Simulation summary

compound; space group; case; method; result
SSe₃SnZr; Pmn2₁, orthorhombic; -; r²SCAN+D3(BJ); E_f -1.01 eV atom⁻¹
ClCuIO₂Sr₂(100) slab; I4mm, tetragonal; film thickness 9.9 Å; HSE06; calculated VBM–CBM gap 0.00 eV
Cr₈Nb₃W; P3m1, trigonal; Nb-site vanadium (next to 12 Cr, 3 Nb and 1 W), substituted fraction x = 1/9; r²SCAN; substitution energy 0.32 eV
InNa₃O₈P₂; C2/m, monoclinic; O-site N (N_O) (site 3 of 3), substituted fraction x = 1/24; HISS; "calculated largest energy gap near the Fermi level 3.961 eV; calculated E_gap (HOMO-LUMO) 3.961 eV; total magnetization of the cell 1 μ_B; largest single-site spin moment (m_max) 0.591 μ_B"